First-principles data

Q: What does r²SCAN+rVV10 give for As on Sn's site in α-SnO [P4/nmm]?
A: The net atomic charge of As from Bader analysis, defect charge state +1 is 1.66 e.

Q: What does r²SCAN+rVV10 give for an interstitial As atom in 1T-HfS$_2$ [P-3m1, No. 164]?
A: The net atomic charge of As from Bader analysis, defect charge state +1 is 0.45 e and the net atomic charge of As from Bader analysis, defect charge state -1 is -0.07 e.

Task: estimate the r²SCAN result for an As-for-Y substitution in bixbyite Y$_2$O$_3$ (on the 8a site with 6 O neighbours at a mean 2.28 Å).
Answer: net atomic charge of As from Bader analysis, defect charge state +2 2.72 e, net atomic charge of As from Bader analysis, defect charge state 0 1.75 e and net atomic charge of As from Bader analysis, defect charge state -2 0.50 e

Q: What does r²SCAN give for interstitial As in ceria (CeO2) [Fm-3m]?
A: The net atomic charge of As from Bader analysis, defect charge state +5 is 2.69 e and the net atomic charge of As from Bader analysis, defect charge state +3 is 1.66 e.

Q: What does r²SCAN+rVV10 give for interstitial As in h-BN [P63/mmc]?
A: The net atomic charge of As from Bader analysis, defect charge state +3 is 1.45 e, the net atomic charge of As from Bader analysis, defect charge state +2 is 0.95 e, the net atomic charge of As from Bader analysis, defect charge state +1 is 0.49 e, the net atomic charge of As from Bader analysis, defect charge state 0 is 0.12 e, the net atomic charge of As from Bader analysis, defect charge state -1 is -0.19 e and the net atomic charge of As from Bader analysis, defect charge state -2 is -0.49 e.

Task: estimate the r²SCAN result for an As-for-Ga substitution in Al$_7$GaN$_8$ [Cm, No. 8] (an ordered alloy).
Answer: net atomic charge of As from Bader analysis, defect charge state +2 2.26 e, net atomic charge of As from Bader analysis, defect charge state 0 1.30 e, net atomic charge of As from Bader analysis, defect charge state -1 0.71 e and net atomic charge of As from Bader analysis, defect charge state -2 0.16 e

Task: estimate the r²SCAN result for an As-for-Zr substitution in ZrHfO$_4$ [P-1, No. 2] (an ordered alloy).
Answer: net atomic charge of As from Bader analysis, defect charge state +1 2.77 e and net atomic charge of As from Bader analysis, defect charge state -1 1.86 e

Task: estimate the r²SCAN+rVV10 result for As at a substitutional site in trigonal Te [P3$_1$21, No. 152].
Answer: net atomic charge of As from Bader analysis, defect charge state -1 -0.05 e